Computed values

HISS predicts that an O vacancy with added NH near the interface of amorphous SiO2 on amorphous InGaZnO4 (1.3 Å into the amorphous InGaZnO4 from interface 1) (remark: one site in one model; the passivant doesn't stay bonded at the defect; includes a wider rearrangement of the stack; the same calculation in HSE06 missed its lab check) has a Fermi level above the amorphous InGaZnO4 VBM at which charge states +3 and 0 have equal formation energy of 1.62 eV.